According to DFT-LDA, Bi₄GeSTe₆ (#164) has a mean electron mass of 0.19 m_e. According to HSE06 hybrid DFT, AgAs₂CdLa (#156) has a mean electron mass of 0.14 m_e. At the r2SCAN+D3(BJ) level, BaSrLuBiO6 (F-43m) shows a mean electron mass of 0.32 m_e. According to DFT (PBEsol), K₂NaNbSe₄ (#121) has a mean electron mass of 0.80 m_e. According to DFT (PBEsol), AuBaCuF₆ (#5) (remark: doubtful: the gap is so narrow that the bands may be inverted) has a mean electron mass of 0.98 m_e. At the vdW-DF-C09 level, Ag₂HgS₄Si (#121) shows a mean electron mass of 0.14 m_e. At the DFT (PBEsol) level, Cl₆Cs₂SnZn (#225) shows a mean electron mass of 0.31 m_e. At the DFT (PBEsol) level, CuNa₂O₂Rb (#139) shows a mean electron mass of 0.71 m_e. At the r2SCAN meta-GGA level, AlBGa₂Sb₄ (#121) shows a mean electron mass of 0.25 m_e. According to MS0, Br₂Cl₄InSc (#5) has a mean electron mass of 1.21 m_e. According to WC, Hf₂O₇Pb₃ (#139) has a mean electron mass of 0.38 m_e. At the mTASK level, ordered SrSe₂.₅S₀.₅ (#1) (remark: doubtful) shows a mean electron mass of 0.38 m_e.